Q: What does DFT (PBEsol) give for Mn on the Ga site (Mn$_{\mathrm{Ga}}$) in zincblende gallium(III) antimonide (q = -1, 5 unpaired spins) (remark: the host's gap nearly or wholly closes in this functional)?
A: The stretching force constant between Mn and Sb (the 4 nearest Sb) is 5.3 eV/Å².